rev-vdW-DF2 run on subsurface interstitial N under the Rh(100) surface, the most weakly bound atom of an adsorbed layer of 5.2 N atoms/nm² (3 per cell), with the others left on the surface, most stable site 2.15 to 4.3 Å deep finished: vibrational frequency of N in the fixed host (lowest of three modes) = 426 cm⁻¹, vibrational frequency of N in the fixed host (middle of three modes) = 468 cm⁻¹, vibrational frequency of N in the fixed host (highest of three modes) = 483 cm⁻¹
DFT (r2SCAN) run on excess nitrogen atom in a-Ta4N, in one cell, at the highest saddle of the easiest endless path, with nearby atoms Ta 1.98, Ta 1.99, Ta 2.04, Ta 2.08 Å away (remark: a learned potential made the glass; no mode is imaginary here, as the unstable one also moves the host) finished: vibrational frequency of N in the fixed host (lowest of three modes) = 335 cm⁻¹, vibrational frequency of N in the fixed host (middle of three modes) = 493 cm⁻¹, vibrational frequency of N in the fixed host (highest of three modes) = 648 cm⁻¹
rev-vdW-DF2 run on transition state for N penetration into the Si-terminated IrSi(011) surface, axes b < a < c, the most weakly bound atom of an adsorbed layer of 5.1 N atoms/nm² (4 per cell), with the others left on the surface, between its most stable site up to 2.15 Å deep and that 2.15 to 4.3 Å deep (remark: the layer reconstructs the surface, and other reconstructions may be lower; a whole plane shifted sideways, so it may depend on the slab's size) finished: vibrational frequency of N in the fixed host (lower of two modes across the path) = 475 cm⁻¹, vibrational frequency of N in the fixed host (higher of two modes across the path) = 601 cm⁻¹
DFT (r2SCAN) run on excess nitrogen atom in a-TaC, single cell, most stable site, neighbours Ta 2.09, 2.10, 2.21, 2.23, 2.45 Å (remark: a most stable site has a host atom moved to another place, and a lower one may have been missed; a learned potential made the glass) finished: vibrational frequency of N in the fixed host (lowest of three modes) = 453 cm⁻¹, vibrational frequency of N in the fixed host (middle of three modes) = 519 cm⁻¹, vibrational frequency of N in the fixed host (highest of three modes) = 552 cm⁻¹